DFT results

monoclinic Ge3As2Sb (C2/m, no. 12) by optPBE-vdW => ΔE_f 0.0 eV per atom
orthorhombic CrFeH (Pmma, no. 51) by RPA@PBEsol (remark: doubtful: it includes the strain energy of another functional's geometry) => ΔE_f 0.1 eV per atom
cubic Rh7Cd (Fm-3m, no. 225) by AM05 => ΔE_f 0.1 eV per atom
RhCu2Al4 (Cmmm) by GGA-PBEsol => ΔE_f -0.5 eV per atom
In4B2N4AsP (Cm) by GGA-PBEsol => ΔE_f -0.1 eV per atom
rhombohedral Zr5Al2B3 (R-3m, no. 166) by GGA-PBEsol => ΔE_f -0.4 eV per atom
rhombohedral Zr6O3N (R32, no. 155), ordered R32 structure with 0% unlike-atom pairs by SevenNet-l3i5 (machine-learned potential) => ΔE_f -1.9 eV per atom
orthorhombic Y4AuAsSe2 (Imma, no. 74) by r²SCAN => ΔE_f -1.7 eV per atom
V2Zr2S5Se3 (Pm) by r²SCAN+D3(BJ) (remark: doubtful: it includes the strain energy of another functional's geometry) => ΔE_f -1.3 eV per atom
Sr3NiNb2O9 (P-3m1) by optB88-vdW (remark: doubtful: it includes the strain energy of another functional's geometry) => ΔE_f -3.1 eV per atom
tetragonal Ti2CoNi (I4/mmm, no. 139) by r²SCAN => ΔE_f -0.1 eV per atom
orthorhombic TiTaMo5 (Fmm2, no. 42) by r²SCAN+SOC (remark: doubtful: it includes the strain energy of another functional's geometry) => ΔE_f -0.1 eV per atom
trigonal MgSnCl6 (P312, no. 149) by GGA-PBEsol => ΔE_f -1.3 eV per atom
orthorhombic VTiTaB3 (Imm2, no. 44) by rev-vdW-DF2 => ΔE_f -0.5 eV per atom
wurtzite-derived zinc titanium nitride by GGA-PBEsol => ΔE_f -1.0 eV per atom
cubic WIrCu4 (F-43m, no. 216) by PET-OMAD-S (machine-learned potential) => ΔE_f 0.1 eV per atom
monoclinic Hf5TeS3 (Cm, no. 8) by r²SCAN => ΔE_f -1.1 eV per atom
tetragonal ordered Ba0.5Sr0.5Ca2PBi (I4mm, no. 107) by GGA-PBEsol => ΔE_f -1.0 eV per atom
rhombohedral Ca2HfBiO6 (R3, no. 146) by WC (remark: doubtful: it includes the strain energy of another functional's geometry) => ΔE_f -2.8 eV per atom
tetragonal Zn2SnSe4 (I-42m, no. 121) by MS1 => ΔE_f -0.5 eV per atom
tetragonal CsCuBr2 (P4/nmm, no. 129) by r²SCAN => ΔE_f -1.3 eV per atom
monoclinic PdV2S2Se4 (C2/m, no. 12) by rVV10 => ΔE_f -0.6 eV per atom
Ti3S4Te2 (P3m1) by r²SCAN+D3(BJ) => ΔE_f -1.3 eV per atom
tetragonal WSbBi (I4/mmm, no. 139) by HSE (remark: doubtful: it includes the strain energy of another functional's geometry) => ΔE_f 0.2 eV per atom
orthorhombic AuSbTe2 (Amm2, no. 38) by mBEEF => ΔE_f -0.1 eV per atom
trigonal BaKNiF6 (P312, no. 149) by GGA-PBEsol => ΔE_f -2.6 eV per atom
hexagonal WRh3 (P6_3/mmc, no. 194) by r²SCAN => ΔE_f -0.3 eV per atom
trigonal ReSn2S2Se4 (P3m1, no. 156) by SevenNet-l3i5 (machine-learned potential) (remark: doubtful: it includes the strain energy of another functional's geometry) => ΔE_f -0.1 eV per atom
tetragonal La2Ni3MnGa4 (P-4m2, no. 115) by GGA-PBEsol => ΔE_f -0.5 eV per atom
cubic ScTa3 (Fm-3m, no. 225) by RPA@r²SCAN (remark: doubtful: it includes the strain energy of another functional's geometry) => ΔE_f 0.2 eV per atom
orthorhombic IrPtSi2 (Pmc2_1, no. 26) by TM => ΔE_f -0.8 eV per atom
tetragonal MgZr2Mo (P4/mmm, no. 123) by WC (remark: doubtful: it includes the strain energy of another functional's geometry) => ΔE_f 0.0 eV per atom